Calculated properties

β-Nb2C (space group P-31m) / r²SCAN / mass density: 7.795 g/cm³ / average nearest-neighbor distance: 2.188 Å / lattice parameter a: 5.431 Å / c: 4.948 Å / min. NN distance for Nb: 2.186 Å; vs measured: a = 5.417, c = 4.972 Å (hexagonal); Nb2C (Mo2C type, hexagonal, P63/mmc): density 7.85 g/cm³ (calculated from the lattice)
triclinic Mo8W2NbTa (space group P-1) / HSE / average DOS within approximately ±0.4 eV of the Fermi level: 0.383 states/eV per atom
monoclinic PbCl2 (space group P21/m), (100) in-plane biaxial strain of +0.5% / SevenNet-l3i5 (machine-learned potential) / strain energy E_s: 0.142 meV atom⁻¹ / average in-plane normal stress (+ tensile, − compressive): 0.147 GPa
wurtzite-derived Mg2SbN3 (space group Cmc21) / r²SCAN / lattice parameter a: 10.26 Å / b-axis lattice constant: 5.897 Å / c: 5.357 Å / mass density: 4.354 g/cm³ / average nearest-neighbor distance: 2.006 Å / Sb–neighbour distance averaged over the 4 closest atoms: 1.997 Å
monoclinic Ag4V (space group C2/m) / LDA / magnetic moment: 0.00 μ_B/atom
Ca2Rh3Sb (space group R-3m) / GGA-PBEsol / wavenumber of the lowest-lying optical phonon at the Brillouin zone centre (negative if imaginary): 87.97 cm^-1 / ab-plane electron-phonon resistivity at room temperature: 46.26 μΩ cm / phonon-limited electrical resistivity ρ_c at room temperature: 24.39 μΩ cm / total EPC strength λ: 0.356 / electron mean free path at room temperature: 5.869 nm
Ni (space group Pm-3n) / GGA-PBEsol / computed band-gap energy: 0.00 eV; vs measured: Ni (Fm-3m): band gap 0 eV (a metal, no gap)
tetragonal Au2ScSb (space group P4/mmm) / PET-OMAD-S (machine-learned potential) / bulk elastic modulus: 111 GPa